- ErBi2O4Cl [P4/mmm], (102) surface, ending in O over O and Bi: r2SCAN (remark: 4f levels left out) directionally averaged tensile surface stress 1.1 N/m
- Nb<sub>2</sub>SrBa<sub>3</sub>O<sub>9</sub> (0001) surface [P-3m1], top layer a half-occupied layer of Sr, then BaO<sub>3</sub>: r2SCAN outward displacement of the outermost Sr atoms relative to the slab centre -0.15 Å